Computed values

Ru(C₂H₅)(ad) + H(ad) → Ru(ad) + C₂H₆(ad) on Ru(0001)
functional: r²SCAN+rVV10//rev-vdW-DF2
remark: the same calculation in rev-vdW-DF2 missed its lab check; only an estimate, as no saddle converged
activation barrier from the separately adsorbed reactants: 0.89 eV